Crystal & Symmetry & Case & Method & Enthalpy difference with respect to the R3c structure [meV/atom] \\
\hline
MgPbO$_{3}$ & Pnma & external pressure of 5 GPa & DFT (r2SCAN) & 110.5 \\